Simulation summary

Crystal	Symmetry	Case	Functional	Result
trigonal Hf2Zr2TaS10	P-3m1	point defect V_S⁰ (site 2 of 5), cell size N_atoms = 45	DFT (r2SCAN)	density of states within about 0.4 eV of the Fermi level 0.181 states/eV per atom
tetragonal TaW3GeSi7	P4mm	point defect Nb_W (next to 10 Si), 8.33% Nb doping	DFT (PBEsol)	density of states within about 0.4 eV of the Fermi level 0.234 states/eV per atom
hexagonal PdPtSn	P-62m	point defect Bi_Sn (next to 6 Pd and 3 Pt), 1-in-9 replacement	HSE12s	density of states within about 0.4 eV of the Fermi level 0.194 states/eV per atom
Chevrel phase CaMo6S8	-	point defect Se_S (next to 1 Ca and 3 Mo), 1-in-16 replacement	r²SCAN+SOC	density of states within about 0.4 eV of the Fermi level 0.501 states/eV per atom
tetragonal NbWMo2Si8	I4/mmm	point defect Nb_Mo⁰, cell size N_atoms = 24	r²SCAN-L	density of states within about 0.4 eV of the Fermi level 0.260 states/eV per atom
cubic Ir7Ni	Fm-3m	point defect Pt_Ni, 1-in-4 replacement	hybrid DFT (HSE06)	density of states within about 0.4 eV of the Fermi level 0.638 states/eV per atom; spin polarisation near the Fermi level -7.87 %
cubic Nb2WMo	F-43m	point defect Nb_Mo⁰, cell size N_atoms = 32	DFT (r2SCAN)	density of states within about 0.4 eV of the Fermi level 0.692 states/eV per atom
hexagonal Hf5In3	P6_3/mcm	-	BLYP	density of states within about 0.4 eV of the Fermi level 0.892 states/eV per atom
rhombohedral Y2AsSb	R-3m	point defect Hf_Y, 1-in-14 replacement	hybrid DFT (HSE06)	density of states within about 0.4 eV of the Fermi level 0.132 states/eV per atom
D019 Ni3In	-	vanadium atom occupying a Ni lattice site, 1-in-18 replacement	DFT (r2SCAN)	density of states within about 0.4 eV of the Fermi level 0.929 states/eV per atom; spin polarisation near the Fermi level -4.63 %; net spin moment of the cell 1.518 μB; largest spin moment on one atom 0.436 μB
BaMg3La2	P4/mmm	neutral O interstitial, 24-atom cell	MS-PBEl	density of states within about 0.4 eV of the Fermi level 0.949 states/eV per atom
tetragonal LaCu3Ga4	P4/mmm	point defect Cu_Ga⁰, cell size N_atoms = 32	DFT (r2SCAN)	density of states within about 0.4 eV of the Fermi level 0.423 states/eV per atom